Computed values

## ZrWN2 [P-6m2, No. 187]
PBE results
density of electronic states g(E) within roughly 0.4 eV on either side of the Fermi level: 0.391 states/eV per atom

## WVO4 [P-6m2, No. 187]
LDA results
density of electronic states g(E) within roughly 0.4 eV on either side of the Fermi level: 0.294 states/eV per atom
spin polarization ratio near the Fermi energy: -21.84 %
maximum spin magnetic moment on a single atom: 0.479 μ_B

## TiW4(0 1 0) [Fmmm, No. 69], d_slab = 9.0 Å
EAM (force field) results
surface energy: 2.30 J/m²

## WHf2MoSe8 [Pmm2]
rev-vdW-DF2 results
E_form: -0.80 eV/atom